Simulation summary

With PBE0-D3(BJ)//ωB97X-D3(BJ), we obtain for the gas-phase ligand exchange Mo(N(CH3)2)4 + SiH2I2 → Mo(N(CH3)2)3I + SiH2IN(CH3)2 (remark: not checked against measurements) a reaction enthalpy at 298 K of -65.8 kJ/mol.